With r²SCAN on HSE06 geometries, we obtain for the Zr_{Al}-O_{N} complex in wurtzite AlN (charge 0, spin 1, about Cs symmetry, nucleus: Al with 4 N at 1.87 to 1.91 Å, 2.9 Å from the atom with the most spin, mean of 2 alike) (remark: the ground state is unsure; the isotropic part lacks core polarization) an isotropic ²⁷Al hyperfine coupling a of 6.75 MHz and an axial ²⁷Al hyperfine coupling b (A∥ = a + 2b) of 0.62 MHz.